1. Ag24Pd11Sb [Cm]: r²SCAN modulus of rigidity (G) 36 GPa, tensile modulus 98 GPa
2. Pb12O17 [P2/m]: r²SCAN modulus of rigidity (G) 17 GPa, tensile modulus 46 GPa